| Compound | Case | Theory | Remark | Enthalpy of reaction at 298 K [eV] |
|---|---|---|---|---|
| reaction Ti(N(CH3)2)3Cp(g) + SiH3N(CH3)2(g) → TiSi(s) + HN(CH3)2(g) + 3 CH3NCH2(g) + 5/2 C2H4(g) | - | ωB97M(2) with measured sublimation enthalpies and rev-vdW-DF2's formation energy of the solid | the same calculation in ωB97M-V missed its lab check | 3.99 |
| the reaction W(C6H6)2(g) + 12 N2O(g) → W(s) + C6H6(g) + 6 CO2(g) + 3 H2(g) + 12 N2(g) | - | CCSD(T) with measured sublimation enthalpies | - | -38.20 |
| reaction Co(iPr-amd)2(g) + 2 SiH3Cl(g) → CoSi2(s) + 4 CH3CCH(g) + 2 CH3CN(g) + 8 H2(g) + N2(g) + 2 HCl(g) | iPr-amd: N,N'-diisopropylacetamidinate | ωB97M-V with measured sublimation enthalpies and rev-vdW-DF2's formation energy of the solid | this method missed its lab check | 10.89 |
| the reaction Mo(PF3)6(g) + 4 SiHCl3(g) → MoSi2(s) + 2 SiCl4(g) + 6 PF3(g) + 4 HCl(g) | - | ωB97M(2) with measured sublimation enthalpies and rev-vdW-DF2's formation energy of the solid | the same calculation in ωB97M-V missed its lab check | 4.50 |
| reaction Pt(CH3)3Cp(g) + CH3CH2I(g) + 2 H2(g) → Pt(s) + CpH(g) + C2H4(g) + 3 CH4(g) + HI(g) | - | CCSD(T) with measured sublimation enthalpies | - | -2.40 |
| the reaction TiF4(g) + 12 SiH2I2(g) → TiSi2(s) + 6 SiI4(g) + 4 SiH3F(g) + 6 H2(g) | - | CCSD(T) with measured sublimation enthalpies and rev-vdW-DF2's formation energy of the solid | - | -1.61 |
| reaction Cu(hfac)(cod)(g) + Zn(C2H5)2(g) → Cu(s) + Zn(C2H5)(hfac)(g) + cod(g) + 1/2 C2H4(g) + 1/2 C2H6(g) | cod: 1,5-cyclooctadiene, hfac: hexafluoroacetylacetonate | ωB97M(2) with measured sublimation enthalpies | the same calculation in ωB97M-V missed its lab check | -0.45 |